Calculated properties

compound, symmetry, system, method, computed band gap [eV], expt.
NbO, Pm-3m, -, N12, 0.00, "band gap 0 eV (NaCl type, a metal, no gap)"
AsVO4, "I41/amd, No. 141", -, LDA, 1.48, -
ordered Si0.75Sn0.25, "Pm-3m, No. 221", -, LDA (VWN), 0.00, -
Tl3IBr2, "Immm, No. 71", -, LAK, 2.45, -
NaLi2Zr3Rh3Sn3, "Imm2, No. 44", at 12 gigapascals, HSE06, 1.95, -
GeFBr, "Pmn21, No. 31", -, HLE17, 3.83, -
ZrAuAl, P63/mmc, -1.5% uniaxial strain along [11-20], r2SCAN, 0.00, -
V, "Fddd, No. 70", -, HSE06, 0.00, "V (phase not stated): band gap 0 eV (metallic, no gap)"